First-principles data

amorphous Ga-Zn oxide (Ga:Zn = 1:1), Zn atom (bonded to 4 O; 3.92 Å from the defect) at an O vacancy holding one H (charge -1; as H on metal; the missing O was bonded to 1 Ga and 3 Zn; nearest metals Zn at 1.7 Å, Zn at 1.9 Å, Ga at 2.2 Å, Zn at 2.6 Å and Ga at 3.2 Å); HSE06 on r2SCAN geometries (remark: such values missed their lab check; a learned potential made the glass; metals trap two of the electrons); ⁶⁷Zn NMR quadrupolar coupling parameter C_Q: 29.4 MHz
amorphous In-Zn oxide (In:Zn = 1:5), Zn atom (bonded to 4 O at 1.88 to 2.08 Å), defect-free, quenched sample 3; r²SCAN (remark: such values missed their lab check; a learned potential made the glass); ⁶⁷Zn NMR quadrupolar coupling parameter C_Q: 48.7 MHz; η (EFG): 0.47
amorphous Ga-Zn-O with Ga:Zn = 1:5, Zn atom (bonded to 4 O; 3.56 Å from the defect) at interstitial H (charge -1; as H on metal; nearest metals Zn at 1.6 Å, Zn at 1.7 Å, Zn at 2.7 Å, Zn at 2.9 Å and Zn at 3.0 Å); HSE06 on r2SCAN geometries (remark: such values missed their lab check; a learned potential made the glass; usually not the lowest form at this charge; includes a lasting rearrangement of the glass; the sign means little, as η is near 1); ⁶⁷Zn NMR quadrupolar coupling parameter C_Q: -15.5 MHz
amorphous Ga-Zn-O with Ga:Zn = 1:2, Zn atom (bonded to 4 O; 3.82 Å from the defect) at interstitial H (charge -1; as a hydroxyl; nearest metals Zn at 2.4 Å, Zn at 2.4 Å, Ga at 2.5 Å, Zn at 2.9 Å and Zn at 3.1 Å); HSE06 on r2SCAN geometries (remark: such values missed their lab check; a learned potential made the glass; metals trap two of the electrons, and in HSE06 such forms are almost never as stable as charge +1; includes a lasting rearrangement of the glass; the sign means little, as η is near 1); ⁶⁷Zn NMR quadrupolar coupling parameter C_Q: -17.2 MHz